Compound, Case, Theory, Remark, Work function of the uncoated surface [eV]
adsorbate-free Cu(100) surface, "ordered monolayer of the amine C8H19N (R-NH2 → RNH2*, R = octyl), areal density 4.51 nm⁻², 2-molecule supercell", BEEF-vdW on rev-vdW-DF2 geometries, not checked against measurements, 4.73